rev-vdW-DF2//r2SCAN+rVV10 run on MnCl2 (bulk) in R-3m, etch reaction MnCl2(s) + 2 NH3(g) → MnCl2(NH3)2(g) (remark: only r2SCAN+rVV10 has a lab check's verdict) finished: overall reaction energy per atom removed = 0.08 eV
transition-state theory on r2SCAN+rVV10 run on amorphous SiO2 bearing 2.1 trimethylsiloxy groups and 2.1 OH groups per nm², etch step (*O)3Si(OSi(CH3)3) + HF(g) → (*O)3SiF + Si(CH3)3(OH)(g) (HF replacing OSi(CH3)3), initial d(Si-O) = 1.59, 1.61, 1.65, 1.65 Å at the reacting Si, 1.59 Å bond broken, cell area 1.45 nm² (remark: this method missed its lab check on barriers; one patch of a glass that a learned potential made; one site of one small amorphous model) finished: log10 of the rate of crossing the barrier in s⁻¹ (from the gas at 1 Torr, per free site, 25 °C) = -7.1, log10 of the rate of crossing the barrier in s⁻¹ (from the gas at 1 Torr, per free site, 250 °C) = -2.9, log10 of the rate of crossing the barrier in s⁻¹ (from the gas at 1 Torr, per free site, 600 °C) = -0.6, log10 of the rate constant of crossing the barrier in s⁻¹ (from the adsorbed state, 25 °C) = -4.5, log10 of the rate constant of crossing the barrier in s⁻¹ (from the adsorbed state, 250 °C) = 2.9, log10 of the rate constant of crossing the barrier in s⁻¹ (from the adsorbed state, 600 °C) = 6.9
HSE06-D3(BJ)//r2SCAN+rVV10 with a CCSD(T) cluster correction run on H-terminated Si(111) (one H per surface Si atom), etch step (*Si)Si(OH)3 + H2O(g) + NH3(g) → *SiH + NH3(g) + Si(OH)4(g) (H2O breaking the last Si-Si back bond, with NH3 as the proton's relay; once the site has reacted with 2 H2O), 1.15 nm² surface cell (remark: r2SCAN+rVV10 missed its lab check on barriers; a higher saddle may lie on the way; may include the relief of strain in an etched pit) finished: reverse barrier (from the adsorbed products) = 2.05 eV
RPBE + transition-state theory with a kT/h prefactor run on •Ga≡N3 defect near the interface of SiO2 on polar-face Al0.25Ga0.75N, 0.6 Å into the Al0.25Ga0.75N from interface 1, the metal face, (0001), of Al0.25Ga0.75N against SiO2, total charge 0, reaction: Ga• + H2 → Ga-H + H (remark: one path at one site in one model; the H2 is bound to the site; the released atom ends up bonded, not free; not checked against measurements) finished: log10 of the zero-point-corrected forward rate per second (at 125 °C) = 2.0, log10 of the zero-point-corrected forward rate per second (at 400 °C) = 6.7, log10 of the zero-point-corrected reverse rate per second (at 125 °C) = 5.6, log10 of the zero-point-corrected reverse rate per second (at 400 °C) = 8.8
HISS run on interstitial O near the interfaces of the Si(001)/SiO2/HfO2 stack, interface 1 (upper (001) face of Si, against SiO2), 0.6 Å deep in Si, 2 bonded Si neighbours when charged 0, 2 when charged -2 (remark: one site in one model; shallow levels aren't counted) finished: stable charge across the gap of Si = 0.00 e
ωB97X-D3(BJ) run on gaseous CF2=CFCH=CH2⁻, doublet, anion of: 1,1,2-trifluoro-1,3-butadiene finished: C-H bond length = 1.084 Å, shortest C-C bond length = 1.375 Å, longest C-C bond length = 1.415 Å, shortest C-F bond length = 1.381 Å, longest C-F bond length = 1.395 Å
B2GP-PLYP-D3(BJ)//ωB97X-D3(BJ) run on Cl⁺ fragment ion production via e⁻ + TaCl5(C2H4) → TaCl4(C2H4) + Cl⁺ + 2e⁻ in the gas phase (remark: not checked against measurements) finished: thermochemical threshold energy at 0 K = 16.45 eV
ωB97M-V/SMD//B3LYP-D4 with 12 explicit outer waters run on [Ce(C2O4)(H2O)6]⁺(aq), dodecahedral, doublet, ligand bound by 2 carboxyl O; ligand, in any protonation state: oxalate finished: total intrinsic atomic orbital charge on the outer waters = 0.45 e
ωB97M(2) with measured sublimation enthalpies run on deposition of solid W from W(CH3)6 vapor with release of 6 CH3(g) (remark: the same calculation in ωB97M-V missed its lab check) finished: reaction enthalpy at 298 K = 6.88 eV
HISS run on interstitial H in amorphous In-Ga oxide (In:Ga = 2:1), mean over samples, Fermi level at the conduction band minimum, against ½H2 (remark: a learned potential made the glass; the activation energy is too high, to judge by measurements) finished: lowest formation energy plus long-range migration barrier (charge +1) = 0.43 eV
LAK on r2SCAN geometries run on amorphous In-Ga-Zn-O (In:Ga:Zn = 2:1:1), O atom (neighbours Zn at 1.96 Å (which has 4 O), Zn at 2.23 Å (5 O), In at 2.24 Å (4 O), In at 2.28 Å (6 O); 2.89 Å from the defect) at an O vacancy holding one H (charge +1; as H on metal; the missing O was bonded to 2 In and 1 Ga; nearest metals In at 2.1 Å, In at 2.4 Å, Zn at 2.6 Å, Ga at 2.7 Å and Zn at 3.1 Å) (remark: such values missed their lab check; a learned potential made the glass; the sign means little, as η is near 1) finished: quadrupole coupling C_Q of ¹⁷O = -0.98 MHz, field-gradient asymmetry η = 0.99
PW6B95-D3(BJ)//ωB97X-D3(BJ) run on gas-phase reaction Hf(CH3O)3Cp + SiH3NHSiH3 → Hf(N(SiH3)2)(CH3O)3 + CpH, second reactant: a molecular model of an imide bridge; surface modeled: silicon nitride (remark: not checked against measurements) finished: reaction enthalpy at 298 K = 52.1 kJ/mol
r²SCAN run on WC (tungsten carbide) in P-6m2, hexagonal, unsupported (10-10) film with a thickness of 1.77 nm, made, asymmetric slab of 14 atomic layers, C-terminated top surface, T = 300 K, transport along [0001], projected onto atomic spheres (remark: magnetic here, unlike the bulk, perhaps spuriously; functionals differ widely on its moments; another spin state competes) finished: share of the ballistic conductance (layer 7 from the top, C) = 0.9 %, share of the ballistic conductance (layer 8 from the top, W) = 4.2 %, share of the ballistic conductance (layer 9 from the top, C) = 0.7 %, share of the ballistic conductance (layer 10 from the top, W) = 5.2 %, share of the ballistic conductance (layer 11 from the top, C) = 1.3 %, share of the ballistic conductance (layer 12 from the top, W) = 9.2 %
harmonic transition-state theory on r2SCAN+rVV10//rev-vdW-DF2 run on CHC* dissociation into CH* and C* on the Ni/Si-terminated NiSi(111) surface (remark: the same calculation in rev-vdW-DF2 missed its lab check on barriers; the saddle has no imaginary mode on a rigid slab; the surface itself rearranges; the barrier may be too low, as DFT didn't follow the whole path) finished: log10 of the forward rate constant in s⁻¹ (200 °C) = -3.1, log10 of the forward rate constant in s⁻¹ (300 °C) = -0.3, log10 of the forward rate constant in s⁻¹ (400 °C) = 1.8
r²SCAN run on RuAl(110) / TiN(111) (Ti-terminated) coincidence interface containing interstitial C, area per solute 1.64 nm², supercell with 13:21 surface cells, rotation angle 11.3°, in-plane strains in TiN of 1.7% and -1.2% (remark: not checked against measurements; an idealized interface, with no sites tried inside the TiN) finished: segregation energy from an interstitial site in bulk RuAl (negative if bound) (most stable site) = -1.73 eV
transition-state theory on r2SCAN+rVV10 run on a-Si3N4 with an areal density of 4.3 per nm² for NH2 and 4.3 per nm² for NH, reaction N-H* + Ru(EtCp)2 → N-Ru(EtCp)* + EtCpH (Ru(EtCp)2 = bis(ethylcyclopentadienyl)ruthenium) at a full inhibitor layer of HCOOH (bound by HCOOH + NH2* → CHO2* + NH3; 4.3 per nm²), less one molecule per cell,, supercell area 1.16 nm², p_gas = 10 Pa (remark: not checked against measurements; an unconfirmed saddle; crowded by its periodic images; its edge-sharing tetrahedra may be unusually reactive; one patch of a glass that a learned potential made; the separated products may be too high; the slab has a lower form; with estimated vibrations) finished: log10 of the net rate per site in s⁻¹, ignoring competing reactions (150 °C) = -24.1, log10 of the net rate per site in s⁻¹, ignoring competing reactions (250 °C) = -19.6, log10 of the net rate per site in s⁻¹, ignoring competing reactions (350 °C) = -16.7
HSE06 on r2SCAN geometries run on amorphous In-Ga-Zn-O (In:Ga:Zn = 1:3:2), Ga atom (bonded to 4 O; 3.42 Å from the defect) at interstitial H (charge -1; as H on metal; nearest metals In at 1.8 Å, Zn at 2.0 Å, In at 2.8 Å, Ga at 2.9 Å and Zn at 3.2 Å) (remark: such values missed their lab check; a learned potential made the glass; usually not the lowest form at this charge) finished: quadrupole coupling C_Q of ⁷¹Ga = 13.6 MHz
ωB97M-V//PBE0-D3(BJ) run on the gas-phase reaction Zr(NEt2)4 + H2O → Zr(NEt2)3(OH) + HNEt2 (remark: not checked against measurements; the reactants first form a complex; the barrier from the reactants' complex may be much higher) finished: activation enthalpy at 298 K (one step, from separated reactants) = -23.0 kJ/mol, Gibbs energy of activation at 298 K and 1 bar (one step, from separated reactants) = 32 kJ/mol, Gibbs energy of activation at 500 K and 1 bar (one step, from separated reactants) = 68 kJ/mol, Gibbs energy of activation at 700 K and 1 bar (one step, from separated reactants) = 102 kJ/mol
rev-vdW-DF2 run on reaction MoHCp2* → MoH(Cp)* + (Cp)* on Mo(321) (remark: this method missed its lab check) finished: activation barrier from the adsorbed reactant = 0.21 eV
LDA run on tetragonal (P42/nmc) ZrO2 co-doped with 6.25 at.% La and 6.25 at.% Ta (cation basis), epitaxially strained to the (001) plane of the polar phase at 0% biaxial strain, in its own lowest-energy orientation, single Zr28La2Ta2O64 SQS (remark: not checked against measurements) finished: shortest edge of the pseudocubic cell = 5.051 Å, middle edge of the pseudocubic cell = 5.052 Å, longest edge of the pseudocubic cell = 5.230 Å
r2SCAN+rVV10+SOC run on OH-for-S substitution in a suspended 2H-MoS2 monolayer (remark: such values missed their lab check) finished: transition level above valence band (+1/0) = 1.23 eV, transition level below conduction band (+1/0) = 0.50 eV, transition level relative to the vacuum level (+1/0) = -4.89 eV, transition level above valence band (0/-1) = 2.13 eV, transition level below conduction band (0/-1) = -0.40 eV, transition level relative to the vacuum level (0/-1) = -3.99 eV
ωB97M(2)//PBE0-D3(BJ) run on gas-phase reaction SiH2(py) → SiH2 + pyridine, py: pyridine (remark: not checked against measurements) finished: bond dissociation enthalpy at 298 K = 128.7 kJ/mol
PBEsol run on zinc blende AlN with Ca on 12.5% of the cation sites and Hf on 12.5% of the cation sites, stress-free, one quasi-random Al36Ca6Hf6N48 cell (remark: not checked against measurements) finished: lattice constant a = 4.546 Å
PW6B95-D3(BJ)//ωB97X-D3(BJ) run on gas-phase ligand exchange Cu(acac)2 + AlH(CH3)2 → CuH(acac) + Al(acac)(CH3)2, acac: acetylacetonate (remark: not checked against measurements) finished: transition-state enthalpy at 298 K (relative to the separated reactants, doublet path, step 1 of 2) = -104.9 kJ/mol